Task: estimate the PBEsol on r²SCAN geometries result for the Al primary knock-on atom (PKA) in Al2O3 (corundum lattice, primary knock-on atom with 6 bonds to O, 190-atom simulation cell at 0 K, initial velocity along [0.05 0.95 -1 -0.04], 38° off the direction of a bond partner, impact parameter 0.8 Å for the O atom 4.3 Å ahead, one run at a recoil energy of 17.2 eV) (remark: not checked against measurements).
Answer: max. PE over trajectory frames (perfect lattice taken as zero) 11.79 eV

Q: What does rev-vdW-DF2 give for CH3N* dissociation into CH2N* and H* on the Si-terminated C49-TiSi2(021) surface (a < c < b)?
A: The transition-state C–H bond length for the bond being broken is 1.67 Å, the TS imaginary mode frequency with a frozen slab (absolute value) is 664 1/cm, the net Bader charge of the adsorbate at the transition state is -1.51 e and the E_ZPE(TS) − E_ZPE(IS) is -0.16 eV.